Calculated properties

Compound, Symmetry, System, Method, Theoretical smallest direct gap [eV]
NaRbS2Zn, C2/c, +3.6% shear deformation between [010] and [100], RS-DDH+SOC, 4.200